{"formula": "zinc-blende InP", "case": "Mo(In), defect charge +1, spin moment 2 μB, phonon-electron scattering not included", "xc": "r2SCAN + T-matrix and Boltzmann transport", "remark": "this method missed its lab check on dopants that give free carriers; the defect's scattering is probably a little low; leaves out scattering by the defect's spin or reorientation", "kL (300 K, defect conc. 1e17 cm⁻³) [W/m-K]": 64.1, "lattice thermal conductivity at 300 K for a defect concentration of 1 × 10¹⁸ cm⁻³ [W/m-K]": 63.5, "κph (T = 300 K, n_def = 1 × 10¹⁹ cm⁻³) [W/m-K]": 57.9, "lattice heat conductivity for 1 × 10²⁰ defects per cubic centimetre at 300 K [W/m-K]": 36.4, "lattice part of the thermal conductivity at 300 K with 1 × 10²¹ defects per cm³ [W/m-K]": 16.6}
{"formula": "cubic C", "sg": "Fd-3m, #227", "case": "Gd(C), charge state -1, free-carrier scattering neglected", "xc": "HSE06 (partly with r2SCAN force constants) + T-matrix and Boltzmann transport", "remark": "the same calculation in r2SCAN missed its lab check on dopants that give free carriers; from a small supercell, whose images affect the defect strongly", "kL (300 K, defect conc. 1e17 cm⁻³) [W/m-K]": 2490, "lattice thermal conductivity at 300 K for a defect concentration of 1 × 10¹⁸ cm⁻³ [W/m-K]": 2260, "κph (T = 300 K, n_def = 1 × 10¹⁹ cm⁻³) [W/m-K]": 1430, "lattice heat conductivity for 1 × 10²⁰ defects per cubic centimetre at 300 K [W/m-K]": 380, "lattice part of the thermal conductivity at 300 K with 1 × 10²¹ defects per cm³ [W/m-K]": 65.2}
{"formula": "w-AlN", "case": "Mn(i), q = +1, w/o free-carrier scattering, directional avg.", "xc": "HSE06 (partly with r2SCAN force constants) + T-matrix and Boltzmann transport", "remark": "the same calculation in r2SCAN missed its lab check on dopants that give free carriers; the defect's scattering is probably a little low", "kL (300 K, defect conc. 1e17 cm⁻³) [W/m-K]": 340, "lattice thermal conductivity at 300 K for a defect concentration of 1 × 10¹⁸ cm⁻³ [W/m-K]": 336, "κph (T = 300 K, n_def = 1 × 10¹⁹ cm⁻³) [W/m-K]": 306, "lattice heat conductivity for 1 × 10²⁰ defects per cubic centimetre at 300 K [W/m-K]": 181, "lattice part of the thermal conductivity at 300 K with 1 × 10²¹ defects per cm³ [W/m-K]": 59.9}
{"formula": "monoclinic HfO2", "sg": "P2_1/c, #14", "case": "Zr(Hf), direction-averaged, at a neutral defect density of 1e20 cm^-3", "xc": "HSE06 (partly with r2SCAN force constants) + T-matrix and Boltzmann transport", "remark": "the same calculation in r2SCAN missed its lab check; the host's anharmonic force constants fit less well than usual", "lattice thermal conductivity at 300 K with defect scattering from the mass difference only [W/m-K]": 12.6, "phonon thermal conductivity at 300 K with defect-induced force-constant changes but no mass difference [W/m-K]": 13.0}